* WZrC₂ in R3̄m, isolated Cu solute atom: r2SCAN copper heat of solution 2.14 eV, solution energy of Cu at the solubility limit 2.14 eV, misfit volume of Cu 9.0 Å³, ΔH_sol(saturation) − ΔH_sol(elemental reference) 0.00 eV
* Be₁₆Mg₇N₁₅ in C2/m: HSE06 calculated band gap 2.07 eV
* Hf5NbS8 in Pm: r2SCAN E_form -1.62 eV/atom
* Be₇Co₄Ti₃Si in R3̄m, (0001) facet: r2SCAN surface energy per unit area 2.24 J m⁻²
* GaNi₂O₄ in Fd3̄m: r2SCAN calculated density 6.07 g/cm^3, E_hull (compound itself excluded from the hull) 15 meV/atom, cohesive energy 4.84 eV/atom, Fermi-level density of states 0.45 per eV per atom
* AuNb₃ in P4/mmm: r2SCAN modulus of rigidity (G) 49 GPa, elastic modulus 134 GPa
* Sn₂LiNaN₂ in Cm: r²SCAN+rVV10 mean atomic volume 16.4 Å3/atom
* VBeLiO₄ in I4̄, gap: HSE06, wavelength: 589, thickness: 500: an independent-particle absorption spectrum (r²SCAN+U, shifted to HSE06's gap) calculated absorption onset offset E_onset − Eg 0.07 eV, n at 589 nm 1.95, birefringence at 589 nm 0.050